PBEsol on r²SCAN+rVV10 geometries predicts that (La_Hf, V_O) defect pair at the 180° domain wall parallel to (100) in the polar orthorhombic Pca2₁ phase of HfO₂ (with the tetragonal pattern reversed and the polar layers in register, charge +1, defect at (0, 0, 0) and (0.25, -0.25, -0.25) of the non-polar parent's cell, 3-fold O site, one defect per 51 Å² of wall, wall moving with oxygen crossing the cation plane) (remark: not checked against measurements) has a barrier for the same area of wall without the defect of 0.103 eV. DFT (r2SCAN) predicts that Nb incorporated on the Zr sublattice (Nb_Zr) in baddeleyite (ZrO₂) (q = +1) (remark: such values missed their lab check) has an initial-state O 1s binding-energy shift from the perfect crystal (one atom 1.9 Å from the defect's centre) of 0.83 eV, an initial-state O 1s binding-energy shift from the perfect crystal (one atom 2.0 Å from the defect's centre) of 0.60 eV, an initial-state O 1s binding-energy shift from the perfect crystal (mean over 3 atoms 2.1 Å from the defect's centre) of 0.47 eV, an initial-state O 1s binding-energy shift from the perfect crystal (one atom 2.2 Å from the defect's centre) of 0.36 eV, an initial-state O 1s binding-energy shift from the perfect crystal (one atom 2.3 Å from the defect's centre) of 0.20 eV and an initial-state O 1s binding-energy shift from the perfect crystal (one atom 3.7 Å from the defect's centre) of 0.15 eV. transition-state theory on rev-vdW-DF2//r²SCAN+rVV10 predicts that the reaction [C4H10O3P]* + MoCl5 → Cl* + [C4H10O3P]MoCl4* at a full inhibitor layer of butylphosphonic acid (bound by BuPO3H2 → PC4H10O3* + ½ H2; 5.7 per nm²), less one molecule per cell, on Ru (0001), bare (10 Pa gas pressure, 1.57 nm² cell) (remark: not checked against measurements; each molecule is taken to wait as the bound ion; from a constrained structure, not a true saddle; includes a rearrangement of the surface; the reference layer relaxed to a lower form; the top may be a constrained point on the way into the layer; with estimated vibrations) has a log10 of the reaction probability per collision (400 °C) of -2.7. r²SCAN+rVV10 predicts that a surface O atom (bonded to 2 Ga, and to B of the adsorbate; 0.3 Å below the adsorbate-free surface's top heavy atom) beside intact adsorbed BF3 on bare amorphous InGaZnO4 (coverage 0.86 per nm²) (remark: one small patch, and a learned potential made the glass) has a shortest bond length O-Ga of 1.90 Å, a longest bond length O-Ga of 1.91 Å and a bond length O-B (to the adsorbate) of 1.49 Å. RPBE//rev-vdW-DF2 predicts that H elimination from adsorbed cyclo[C(CHCH₃)CCHCHCH] to adsorbed cyclo[C(CHCH₃)CCCHCH] plus adsorbed H on the Si-terminated NiSi₂(111) surface (remark: not checked against measurements) has a reaction energy (each species adsorbed separately) of 0.46 eV. r²SCAN-D4//ωB97X-D3(BJ) predicts that the gas-phase dissociative electron attachment e⁻ + ReO2(NH2) → ReO2⁻ + NH2 (remark: not checked against measurements) has a thermochemical threshold energy at 0 K of 2.30 eV. RPBE gives Au at the bcc Mo Σ9 (114)[11̄0] symmetric tilt GB (A = 0.84 nm² per solute) (remark: only its sign in r2SCAN was checked against measurements) a Rice-Wang change in the work of separation per solute atom (negative if embrittling) (solute at its most stable site on either fracture surface) of -1.30 eV. r²SCAN+rVV10 gives the etch step (*O)3Ti(OH) + HF(g) → (*O)3TiF + H2O(g) (HF replacing OH; Ti in place of the reacting Si atom) on α-cristobalite SiO₂(101) at a single-silanol coverage of 4.9 groups/nm² (in-plane cell area of 1.63 nm²) (remark: a lower adsorbed state, with the proton already passed, may exist) a zero-point correction to the adsorption energy before reaction of 0.09 eV. LAK ΔSCF on r²SCAN geometries predicts that the O atom (of those within 4 Å) whose 1s level changes most at an O vacancy holding one H (charge -1; with two electrons trapped on metals) in In-Ga-O in the amorphous phase (In:Ga at. ratio 3:1) (remark: not checked against measurements; a learned potential made the glass; most sites may ionize in a larger cell; some sites include a lasting rearrangement of the glass; most sites are probably less stable than at charge +1) has a scatter (1σ) of the core-level O 1s binding-energy shift (over 9 sites) of 0.45 eV. RPBE on rescaled rev-vdW-DF2 geometries predicts that substitutional I at the Si site 2.1 Å below the Sc-terminated ScSi(010) surface (axes c < a < b) (remark: the same calculation in rev-vdW-DF2 missed its lab check on pure metals) has a substitution energy (I taken from gaseous HI minus ½ H2, Si returned to solid Si) of 2.29 eV and a segregation energy (from the like site 5.4 Å deep, negative if this site is favored) of -0.42 eV. r²SCAN+rVV10//rev-vdW-DF2 predicts that N₂H₄ on CH₂CHCH₂-precovered Rh(111) (2.0 CH₂CHCH₂/nm²) (A = 1.01 nm²) (remark: the same calculation in rev-vdW-DF2 missed its lab check on clean surfaces; the slab's lower magnetic state isn't used) has an adsorption energy (negative if bound) of -1.36 eV and a change in adsorption energy from the clean surface (positive if weaker) of 0.40 eV. CCSD(T)//PBE0-D3(BJ) gives the gas-phase reaction AlPhCl2 → AlCl2 + Ph (remark: not checked against measurements) a bond dissociation enthalpy at 298 K of 394.5 kJ/mol. r²SCAN-D4//ωB97X-D3(BJ) gives the gas-phase ion-pair formation e⁻ + SiH3(OMe) → SiH3⁻ + OCH3⁺ (rearranged) + e⁻ (remark: not checked against measurements) a thermochemical threshold energy at 0 K of 10.51 eV. LAK on r²SCAN geometries predicts that 3C-SiC (space group F-43m) doped with 1.5×10²¹ cm⁻³ Ga occupying 3.12% of the C sites (periodic dopants in the neutral charge state, lattice vectors of the r2SCAN-relaxed undoped host, spin-orbit effects omitted) (remark: not checked against measurements; the valence band edge is ill-defined) has a calculated mean energy of the majority-spin Ga p level in the gap (above the valence band edge) of 0.80 eV, a calculated bottom of the majority-spin Ga p level in the gap (above the valence band edge) of 0.48 eV, a calculated top of the majority-spin Ga p level in the gap (above the valence band edge) of 1.05 eV, a filling of the majority-spin Ga p level in the gap of 100 % and a share on Ga of the majority-spin Ga p level in the gap of 30 %. LAK with a full core hole on r²SCAN geometries gives the mean spectrum of 8 random O atoms in amorphous In-Ga-Zn oxide (In:Ga:Zn = 1:1:2) (defect-free, quenched sample 4, 1 eV broadening, energy scale calibrated to ZnO's measured peak) (remark: not checked against measurements; a learned potential made the glass) a peak cross-section of the O K-edge absorption (the only peak) of 0.99 Mb. PBE0-D3(BJ) predicts that gaseous [ZnCl(SH)]2 has a Zn-Cl distance (centre to ligand) of 2.110 Å, a Zn-S distance (centre to ligand) of 2.339 Å, an intrinsic atomic orbital charge on the central Zn of 1.30 e, a Bader charge on the central Zn of 1.02 e and a distance between the two central atoms of 2.966 Å. r²SCAN-D4//ωB97X-D3(BJ) gives the dissociative attachment process e + B₂(OH)₄ → H⁻ + HOB(OH)B(O)OH in the gas phase (parent molecule: tetrahydroxydiboron) (remark: not checked against measurements) a thermochemical threshold energy at 0 K of 3.50 eV. LAK on r²SCAN geometries gives a Ga atom (bonded to 4 O; 3.40 Å from the defect) at an O vacancy (charge 0; the missing O was bonded to 4 In; nearest metals In at 1.7 Å, In at 2.1 Å, In at 2.2 Å, In at 2.4 Å and Ga at 3.4 Å) in amorphous In-Ga-Zn oxide (In:Ga:Zn = 3:1:2) (remark: such values missed their lab check; a learned potential made the glass; includes a lasting rearrangement of the glass; the sign means little, as η is near 1) a quadrupole coupling C_Q of ⁷¹Ga of 16.0 MHz. DFT (r2SCAN) gives Sc at the Σ9 (221)[1-10] symmetric tilt grain boundary in fcc Cu (substituting for Cu, 5.21 solute atoms per nm²) (remark: the solute changed the boundary's structure) a shortest Sc-Sc distance of 2.53 Å, a shortest Sc-Cu distance of 2.79 Å, a Bader charge of the Sc solute of 1.27 e and an expansion normal to the boundary, relative to the clean one of 0.30 Å. DFT (PBEsol) gives the H interstitial (Hᵢ) in beta-Ga₂O₃ (minimum-energy geometry along the jump path) (remark: not checked against measurements) a lowest principal value of the elastic dipole (positive if it expands the crystal) (charge +1, Fermi level at the valence band top) of 2.2 eV, a middle principal value of the elastic dipole (positive if it expands the crystal) (charge +1, Fermi level at the valence band top) of 2.2 eV and a highest principal value of the elastic dipole (positive if it expands the crystal) (charge +1, Fermi level at the valence band top) of 3.8 eV. hybrid DFT (HSE06) predicts that a near-interface C dangling bond with three Si back-bonds at SiO₂ on both polar faces of 4H-SiC, in model 4 (0.9 Å deep in 4H-SiC, interface 2, C-face (0001̄) 4H-SiC/SiO₂) (remark: one site in one model) has a net spin moment (charge state +1) of 0.00 μB, a length of the C atom's shortest bond, to Si (charge state +1) of 1.868 Å and an intrinsic atomic orbital (IAO) charge of the C atom (charge state +1) of -0.59 e. LC-ωPBE-D3(BJ)/SMD//B3LYP-D4 with no outer waters gives the conversion of aqueous [Sc(HO₂)₂(H₂O)₄]⁺ and HO₂⁻ into dissolved [Sc(HO₂)₃(H₂O)₃] plus H₂O (ligand, in any protonation state: peroxide) (remark: the same calculation in ωB97M-V/SMD missed its lab check; the method's mean absolute error on like measurements is 8.8 log units) a log10 of the binding constant at 25 °C of 10.0. HISS predicts that P incorporated on the Al sublattice (P_Al) in α-Al₂O₃ (space group R3̄c) (spin state with total moment 0 μB for defect charge -2 and 1 μB for defect charge -3) (remark: one charge is never the lowest (negative U); the carrier changes its orbital on the way; such barriers missed their lab check, and real ones can be far lower) has a Marcus capture barrier (electron capture at charge -2) of 0.07 eV. B2GP-PLYP-D3(BJ)//ωB97X-D3(BJ) gives the gas-phase dissociative ionization e⁻ + InH(OEt) → InH + OEt⁺ (rearranged) + 2 e⁻ (remark: not checked against measurements) a thermochemical threshold energy at 0 K of 8.13 eV. DD-PBE0 on HSE06 geometries gives C on Si's site next to a vacancy of Si in zinc-blende SiGe (space group F-43m) (an ordered alloy, charge +1, spin 1/2, about Cs symmetry, nucleus: Ge with 1 C at 2.08 Å and 3 Si at 2.44 Å, 3.41 Å from the atom with the most spin) (remark: sensitive to the k-mesh) a net spin on the atom (in its Voronoi cell) of 0.018 electrons. ωB97M-V//ωB97X-D3(BJ) gives the dissociative attachment process e + SeOCl → Cl⁻ + SeO in the gas phase (remark: not checked against measurements) a thermochemical threshold energy at 0 K of -1.30 eV. rev-vdW-DF2//r²SCAN+rVV10 predicts that initially bare GaN(10-10), after adsorbing 6.1 F per nm² (0.99 nm² cell) (remark: a rebuilt layer, which a real surface needn't reach) has a shift of the vacuum level from the unmodified surface (against the potential deep in the slab) of 1.68 eV. r²SCAN-D4//ωB97X-D3(BJ) gives the gas-phase dissociation TiCl3(OH) → TiCl3 + OH (remark: not checked against measurements) a bond dissociation energy at 0 K of 4.57 eV. hybrid DFT (HSE06) predicts that Cr incorporated on the Zn sublattice (Cr_Zn) in zinc blende ZnSe (remark: this method missed its lab check on levels) has a zero phonon line (electron capture at charge +1) of 1.93 eV, a relaxation energy (electron capture at charge +1) of 0.37 eV, a mean phonon energy (electron capture at charge +1) of 24 meV, a lower bound on the Huang Rhys factor (electron capture at charge +1) of 15.5, a classical barrier to nonradiative capture (electron capture at charge +1) of 1.66 eV and an emission peak if radiative (electron capture at charge +1) of 1.56 eV. B2GP-PLYP-D3(BJ)//ωB97X-D3(BJ) gives the gas-phase dissociative electron attachment e⁻ + BCl2(OiPr) → BCl(OiPr)⁻ (as loosely held pieces) + Cl (remark: not checked against measurements) a thermochemical threshold energy at 0 K of 3.98 eV. r²SCAN ΔSCF on r²SCAN+rVV10 geometries predicts that aminated m-HfO₂(001) with 3.8 bridging NH₂/nm² and 3.8 bridging OH/nm² (remark: its lab check passed, but had no case like this; the surface is metastable, as it has a lower form) has a core-level O 1s binding energy (interior line, about 5 Å deep, from the vacuum level, calibrated to one measured line) of 534.71 eV. r²SCAN+rVV10 predicts that Au4 cluster adsorbed on the bare theta-TaN(0001) surface with Ta termination (lowest-energy structure found, unreacted with the surface) (remark: this method missed its lab check; the program warned about an electronic state; the slab's magnetism may be an artefact) has a binding energy per atom against isolated adatoms (positive if bound) of -0.05 eV, an energy to detach one atom as an isolated adatom of -0.08 eV, an energy per atom relative to the bulk metal of -0.86 eV, a binding energy per atom against free atoms (positive if bound) of 4.68 eV and an energy to split into adsorbed clusters of 2 and 2 atoms of -0.01 eV.